Computed values

Crystal; Space group; Theory; K_0 [GPa]
Sn2Rh2Sr; #139; PET-OMAD-S (machine-learned potential); 83